DFT results

- bare Co(0001), ordered monolayer of the carboxylic acid C3H6O2 (R-COOH → RCOO* + ½ H2, R = ethyl), 4.76 molecules per nm², 1 per cell: rev-vdW-DF2 (remark: not checked against measurements; uncertain by about 0.2 μB) change in the ferromagnetic slab's spin magnetic moment on monolayer formation 0.0 μB per molecule